Calculated properties

When an Al_{Sc}⁰ center (site 1 of 4) in Al2Sc9Zr (space group P4/mmm) (24 atoms/cell) is calculated with GGA-PBEsol, the density of states within about 0.4 eV of the Fermi level is 1.242 states/eV per atom. When Al2InMgSr (space group Imm2) is calculated with SG4, the density of states within about 0.4 eV of the Fermi level is 0.312 states/eV per atom. When a Mg_{Sr}⁰ center (14-fold site) in Au4Mg4Sr3 (space group Immm) (33 atoms/cell) is calculated with GGA-PBEsol, the density of states within about 0.4 eV of the Fermi level is 0.471 states/eV per atom. When Hf3In3Rh2 (space group P-62m) is calculated with HSE06, the density of states within about 0.4 eV of the Fermi level is 0.359 states/eV per atom. We ran GGA-PBEsol on a V_{Ta}⁰ center (site 1 of 5) in C8HfTa7 (space group P2/m) (32 atoms/cell) and found that its density of states within about 0.4 eV of the Fermi level is 0.286 states/eV per atom. We ran LDA on Ge2TaTi2 (space group P4/mbm) and found that its density of states within about 0.4 eV of the Fermi level is 0.518 states/eV per atom. We ran GGA-PBEsol on a Pt_{Ir} center (next to 3 Co and 9 Ir) in CoIr3 (space group C2/m) (1-in-27 replacement) and found that its density of states within about 0.4 eV of the Fermi level is 1.065 states/eV per atom, its spin polarisation near the Fermi level is -12.42 %, its net spin moment of the cell is 13.92 μB and its largest spin moment on one atom is 1.562 μB. We ran HSEsol on AgAu6Mg (space group P-6m2) and found that its density of states within about 0.4 eV of the Fermi level is 0.255 states/eV per atom. We ran r²SCAN on Hf substituting for Ti (next to 2 Ir and 6 Ru) in Ti6Ru5Ir (space group Immm) (1 in 12) and found that its density of states within about 0.4 eV of the Fermi level is 0.445 states/eV per atom. When Ta2NbW5Ge2Si14 (space group P4mm) (far pair) is calculated with mBEEF, the density of states within about 0.4 eV of the Fermi level is 0.227 states/eV per atom. We ran r2SCAN-L on a Ga_{Si} center in Co3Si (space group P6_3/mmc) (1-in-6 replacement) and found that its density of states within about 0.4 eV of the Fermi level is 1.196 states/eV per atom, its spin polarisation near the Fermi level is -63.02 %, its net spin moment of the cell is 20.8 μB and its largest spin moment on one atom is 1.244 μB. When a Ta_{Cu} center in L12 AuCu3 (space group Pm-3m) (1-in-24 replacement) is calculated with rev-vdW-DF2, the density of states within about 0.4 eV of the Fermi level is 0.384 states/eV per atom. We ran GGA-PBEsol on a Pb_{Co} center in Heusler Co2FeGe (1-in-16 replacement) and found that its density of states within about 0.4 eV of the Fermi level is 1.040 states/eV per atom, its spin polarisation near the Fermi level is -62.54 %, its net spin moment of the cell is 41.27 μB and its largest spin moment on one atom is 2.799 μB. We ran GGA-PBEsol on a Zn_{Ga} center in AuGaPd2Sc4 (space group R-3m) (1-in-4 replacement) and found that its density of states within about 0.4 eV of the Fermi level is 0.756 states/eV per atom. We ran r2SCAN+SOC on a Bi_{Sn} center (11-fold site) in Rh3Sc2Sn2 (space group R3m) (1-in-8 replacement) and found that its density of states within about 0.4 eV of the Fermi level is 0.330 states/eV per atom. We ran BEEF-vdW on a Sb_{Sn} center (site 2 of 2) in MoNbS8Sn2 (space group Pmm2) (1-in-4 replacement) and found that its density of states within about 0.4 eV of the Fermi level is 0.401 states/eV per atom.